First-principles data

| Compound | Space group | Functional | Volume [Å³/atom] |
|---|---|---|---|
| AgCuF₅ | P-1 | r2SCAN | 13.2 |
| V₁₂Fe₃Co | Pmmm | r2SCAN | 12.4 |
| Cu₂FeTi₃(PO₄)₆ | P1 | r²SCAN+U | 12.3 |
| C₁₁H₁₅Cl₂NO₂ | P2₁ | r²SCAN+rVV10 | 9.8 |
| LaRhAuSi₂ | I-4m2 | r2SCAN | 18.5 |
| FrTlCl₂ | R-3m | r²SCAN+rVV10 | 37.6 |
| YSc₄S₆ | Cmcm | r2SCAN | 19.2 |
| Cu3Ga3Te4Se2 | C2 | r²SCAN+rVV10 | 25.1 |
| C₂₈H₃₄N₈O₄Se₂ | P-1 | r²SCAN+rVV10 | 8.9 |
| Sn₄AsTeSe₂ | P2/m | r²SCAN+rVV10 | 26.9 |
| Ti₂V₂N₃ | C2/m | r2SCAN | 10.1 |
| NiPt9Sn2 | P4/mmm | r2SCAN | 15.7 |